Simulation summary

We ran r²SCAN on CuPaSi (P63/mmc, #194) and found that its density of states at the Fermi level is 0.42 per eV per atom. When Zn2Ag9Ba3 (Immm, #71) is calculated with r²SCAN, the density of states at the Fermi level is 0.35 per eV per atom. We ran r²SCAN on TiIr5 (Cmmm) and found that its density of states at the Fermi level is 0.79 per eV per atom. We ran r²SCAN on CrMnAgS4 (Imma, #74) and found that its density of states at the Fermi level is 0.13 per eV per atom. When Sn3NiSr3 (C2/m, #12) is calculated with r²SCAN, the density of states at the Fermi level is 0.46 per eV per atom. When Chevrel-phase Mo6KS8 is calculated with r²SCAN, the density of states at the Fermi level is 0.52 per eV per atom. When Co5HfB2 (Immm, #71) is calculated with r²SCAN, the density of states at the Fermi level is 0.59 per eV per atom. We ran r²SCAN on Pd5TiP (P4/mmm, #123) and found that its density of states at the Fermi level is 0.49 per eV per atom. When Pd3CaS4 (Pm-3n, #223) is calculated with r²SCAN, the density of states at the Fermi level is 0.038 per eV per atom. When CuLaBaSi3 (Fmmm, #69) is calculated with r²SCAN, the density of states at the Fermi level is 0.43 per eV per atom. We ran r²SCAN on ordered In0.4Ga0.6 (R-3m, #166) and found that its density of states at the Fermi level is 0.35 per eV per atom. We ran r2SCAN+rVV10 on Nb2CS2 (R-3m, #166) and found that its density of states at the Fermi level is 0.31 per eV per atom. We ran r²SCAN on Ta2Ti4C5 (C2/m, #12) and found that its density of states at the Fermi level is 0.32 per eV per atom. When PtRhTa2 (I4/mmm, #139) is calculated with r²SCAN, the density of states at the Fermi level is 0.62 per eV per atom. We ran r²SCAN on IrRh (I41/amd, #141) and found that its density of states at the Fermi level is 1.00 per eV per atom. We ran r²SCAN on AgSeS (R3m) and found that its density of states at the Fermi level is 0.46 per eV per atom. We ran r²SCAN on Ga2CuPd2Mg (P-3m1, #164) and found that its density of states at the Fermi level is 0.28 per eV per atom. When TiFeIr6 (P4/mmm) is calculated with r²SCAN, the density of states at the Fermi level is 0.73 per eV per atom. We ran r²SCAN on RhCaAs2 (Cmcm, #63) and found that its density of states at the Fermi level is 0.35 per eV per atom. We ran r²SCAN on AgPdMg2 (P4/mmm, #123) and found that its density of states at the Fermi level is 0.32 per eV per atom. We ran r²SCAN on BiInSc6 (P4/mmm, #123) and found that its density of states at the Fermi level is 0.68 per eV per atom. We ran r²SCAN on Pd14MgSc (P4/mmm, #123) and found that its density of states at the Fermi level is 1.05 per eV per atom. We ran r²SCAN on ScTe (P63/mmc) and found that its density of states at the Fermi level is 0.59 per eV per atom. When Sc3AuC (Imma) is calculated with r²SCAN, the density of states at the Fermi level is 0.78 per eV per atom.